Calculated properties

A W-for-Hf substitution neighboring a Si-for-Hf substitution in monoclinic hafnium dioxide [P2₁/c, #14] (charge +1, spin 1/2, about C1 symmetry, nucleus: W with 7 O at 1.91 to 2.22 Å, part of the defect and with the most spin) was studied in r2SCAN on HSE06 geometries, where its net spin on the atom (in its Voronoi cell) equals 0.730 electrons.